DFT results

* fluorine-terminated m-ZrO<sub>2</sub>(-111) with a F surface density of 18.0 nm⁻², ligand transfer F* + SiCl2(CH3)2 → Cl* + SiFCl(CH3)2, which hands Cl to a top Zr atom (originally bonded to 5 F and 3 O), lateral cell area of 1.33 nm²: r²SCAN+rVV10 (remark: the starting site has a lower form; the surface is metastable, as it has a lower form) Bader charge of the reacting Zr atom at the transition state 2.75 e, Bader charge of the reacting F atom at the transition state -0.83 e, Bader charge of the reacting Si atom at the transition state 2.95 e, Bader charge of the reacting Cl atom at the transition state -0.62 e